Simulation summary

[r2SCAN meta-GGA] triclinic Gd₄CuCr₆O₂₄ (space group P1, #1): E_form = -2.4 eV per atom
[r²SCAN+rVV10] tetragonal Li₃NbS₄ (space group I4₁/amd, #141): E_form = -1.4 eV per atom